First-principles data

As for Si in plane 4 (site 4, with 4 Si as neighbours) at a contact of amorphous Ti0.50Si0.50 on Si, sample 9
functional: r2SCAN (VASP, relaxed, k points: 4)
segregation energy with respect to a bulk site: -0.0864 eV
Φ_Bn shift: -0.263 eV
volume change on adding the dopant: 5.23 Å3

phosphorus dopant replacing silicon at site 8 of atomic plane 5 (coordinated by 4 Si) at the interface between silicon and amorphous Ti0.50Si0.50, wide sample 1
functional: HSE06+SOC
segregation energy with respect to a bulk site: -0.3 eV
Φ_Bn shift: -0.445 eV